r²SCAN+rVV10 run on freestanding (101)-oriented tetragonal Hf0.5Zr0.5O2 (P42/nmc) thin film with a thickness of 5 cation layers, Miller indices referred to a 3.6 × 3.6 × 5.2 Å cell, alternating Hf and Zr planes, 6 H2O adsorbed per 45 Å² cell on each surface (remark: not checked against measurements) finished: energy relative to the bulk monoclinic (P21/c) phase and free H2O at 0 K = -148.8 meV per cation, energy of the crystal that it was cut from relative to the bulk monoclinic (P21/c) phase = 94.9 meV per cation
r²SCAN+rVV10 run on m-HfO2 (100) slab in vacuum (P21/c, 6 cation layers), H2O coverage of 2 per 27 Å² on each side (remark: not checked against measurements) finished: energy relative to the bulk monoclinic (P21/c) phase and free H2O at 0 K = -23.7 meV per cation
r²SCAN on r²SCAN+rVV10 geometries run on a free-standing (100) film of 6 cation layers cut from polar orthorhombic (Pca21) ZrO2, polar axis c, with 4 H2O taken up on each face per 26 Å² cell (remark: not checked against measurements) finished: energy relative to the bulk monoclinic (P21/c) phase and free H2O at 0 K = -204.7 meV per cation, energy of the crystal that it was cut from relative to the bulk monoclinic (P21/c) phase = 50.0 meV per cation